DFT results

zinc-blende GaSb in F-43m | PBEsol | a-axis length 6.111 Å | mass per unit volume 5.572 g/cm3 | ⟨d_NN⟩ 2.646 Å | shortest bond length from Sb to its first coordination sphere 2.646 Å | longest Sb bond length in the first coordination shell 2.646 Å [lab value: a = 6.095 Å (zincblende, 77 K), density = 5.619 g/cm³ (single crystal, 293 K)]
monoclinic Sn5Si6 in C2/c, at 4 GPa | PBEsol | average volume per atom 20.2 A^3/atom
tetragonal ordered PbZr0.5Hf0.5O3 in I4mm | PBE | average electron effective mass 0.33 m_e
tetragonal Pd2GeSi2 in I4/mmm | MACE-MPA-0 (machine-learned potential) (remark: doubtful: it relaxed to a cell whose proportions differ from the given one's by over 8%) | single-crystal elastic constant C44 17.50 GPa
orthorhombic ordered CsSn0.5Ge0.5Br1.5Cl1.5 in Pmmm, -1.5% biaxial strain in the (001) plane | PBEsol | average in-plane normal stress (+ tensile, − compressive) -1.053 GPa
rhombohedral AlGaNSb in R3m | vdW-DF-cx (remark: doubtful: it includes the strain energy of another functional's geometry) | formation energy -0.22 eV per atom
tetragonal GeH2 in P4_32_12, +2.25% shear strain between [100] and [001] | rev-vdW-DF2 | ⟨d_NN⟩ 1.668 Å | shortest bond length from H to its first coordination sphere 1.667 Å | longest H bond length in the first coordination shell 1.670 Å
K3Ca2SbO6 in Fddd, +2.25% shear strain between [001] and [010] | PBEsol | ⟨d_NN⟩ 2.240 Å | shortest bond length from K to its first coordination sphere 2.590 Å | longest K bond length in the first coordination shell 2.851 Å
monoclinic Ge3C2 in Cm | PBE | shortest bond length from C to its first coordination sphere 1.499 Å | longest C bond length in the first coordination shell 2.259 Å
hexagonal NbYSe2Te2 in P-6m2 | rev-vdW-DF2 | average volume per atom 27.1 A^3/atom
trigonal SnSeTe in P3m1 | r2SCAN+rVV10 | electronic DOS in a window of about ±0.2 eV centered on the Fermi energy 0.354 states/eV per atom | mean Fermi velocity ⟨v_F⟩ 5.704 10⁵ m/s
orthorhombic Ti2HfSrBa2O9 in Cmmm | LDA | calculated min. direct gap 2.159 eV